Calculated properties

GGA-PBEsol run on Ga7AsSb6 (space group Imm2, no. 44), Te on the Sb site (site 3 of 3), 1-in-12 replacement (remark: doubtful) finished: substitution energy E_sub = 0.18 eV
r2SCAN+D3(BJ) run on ScTe3 (space group Cmcm, no. 63), isolated sheet, 1L nanosheet finished: ⟨d_NN⟩ = 3.001 Å, geometric thickness (center to center of the outermost atoms) = 8.670 Å, length of lattice vector a = 4.246 Å
GGA-PBEsol run on Zr3S2Se4, neutral S-on-Se antisite (site 2 of 2) in a sheet, periodic cell with 27 atoms finished: conduction band minimum below the vacuum level = 5.24 eV
HSE run on GeSi7 (space group P1, no. 1), neutral Si vacancy (site 1 of 14), supercell size: 32 atoms, chemical potential limit: Si-rich (remark: doubtful: it includes the strain energy of another functional's geometry) finished: formation enthalpy = 4.16 eV
MS-PBEl run on CaCu2Al (space group R3m, no. 160) (remark: doubtful: it includes the strain energy of another functional's geometry) finished: E_form = -0.17 eV atom⁻¹
BLYP run on Fe3S4 (space group C2/m, no. 12) finished: E_form = -0.32 eV atom⁻¹
GGA-PBEsol run on Ba2YO3F (space group P4/nmm), (100) surface, 10.8 Å film finished: VBM depth below vacuum = 3.53 eV
GGA-PBEsol run on Y2CuAl3(10-10) surface (space group P63/mmc, no. 194), film 14.3 angstroms in thickness finished: electronic DOS in a window of about ±0.2 eV centered on the Fermi energy = 0.739 states/eV per atom
PET-OMAD-S+D3(BJ) (machine-learned potential) run on W2MoSe2S2Te2 (space group Cm, no. 8) finished: G_VRH = 45.59 GPa, polycrystalline Young's modulus (Hill) = 113.5 GPa, highest Gamma-point phonon wavenumber of the calculated cell = 401.9 cm-1, mixing energy relative to W2MoS4Te2 and W2MoSe4Te2 in the Cm structure = 8.569 meV per atom, Poisson's ratio from the Hill-averaged bulk and shear moduli = 0.245
HSE run on Ca2GaAl2(010) surface (space group C2/m, no. 12), film 8.9 angstroms in thickness finished: calculated bandgap energy = 0.00 eV
r2SCAN+D3(BJ) run on Hf3TaS2Te5Se (space group Pm, no. 6) finished: average distance between Se and its 3 nearest neighbours = 2.625 Å, average distance between Te and its 3 nearest neighbours = 2.852 Å
HSE run on Mg2YPd5 (space group I4/mmm), Sn substituting for Mg, 1 in 8 finished: electronic DOS in a window of about ±0.4 eV centered on the Fermi energy = 0.266 states/eV per atom